Computed values

Task: estimate the DFT-r2SCAN result for Li$_{2}$BeGeS$_{4}$ (I$\bar{4}$, #82).
Answer: volume 18.4 Å³ per atom

Q: What does PBEsol+DMFT at 600 K, paramagnetic give for Rb2HgNiF6 (Fm-3m) (double counting: following, kelvin: 600)?
A: The paramagnet's gap by DMFT is 4.1 eV, the paramagnet's largest lasting local moment along one axis by DMFT is 1.9 μB and the largest instantaneous local moment along one axis by DMFT is 1.94 μB.

Q: What does PET-MAD, harmonic (on a structure that the potential relaxed and DFT didn't) give for V$_{3}$O (C2/m, #12) (element: O)?
A: The lowest optical phonon at Γ (negative if imaginary) by a learned potential is 136 cm⁻¹, the highest phonon at Γ without the LO shift by a learned potential is 525 cm⁻¹, the lowest phonon among the waves that double the cell (negative if imaginary) by a learned potential is 65 cm⁻¹, the most imaginary phonon (negative, or 0 if there is none) by a learned potential is 0 cm⁻¹, the top of the phonon spectrum by a learned potential is 562 cm⁻¹ and the mean phonon frequency by a learned potential is 295 cm⁻¹.

Task: estimate the r²SCAN+D4 result for SbSF (Pmc2$_{1}$, #26).
Answer: formation energy -1.22 eV per atom

Q: What does DFT-r2SCAN give for Mn2Pt (Pnma)?
A: The largest atomic moment is 3.94 μB, the magnetisation is 0.00 T, the size of the spin polarisation at Fermi level is 0.0 % and the lead of parallel spins over the best other order is -208 meV per magnetic atom.

Task: estimate the DFT-r2SCAN result for Ta$_{3}$Ni$_{3}$BP$_{2}$ (P$\bar{6}$2m, #189).
Answer: formation energy -0.60 eV per atom

Task: estimate the r²SCAN+rVV10 result for LiAlGeN$_{2}$ (P$\bar{3}$m1, #164).
Answer: shear modulus 35.7 GPa and Young's modulus 90.8 GPa

Task: estimate the DFT-r2SCAN result for W$_{2}$CoBe$_{2}$ (Immm, #71).
Answer: density 13.36 g/cm³, energy above competing phases 71 meV/atom, cohesive energy 5.77 eV/atom and states at Fermi level 0.44 per eV per atom